Calculated properties

At the r²SCAN level, alpha-calcium pyrophosphate shows a ΔH$_f$ of -3.00 eV atom⁻¹. In experiments on it, the formation enthalpy is -3.1439 eV/atom (α, 298 K).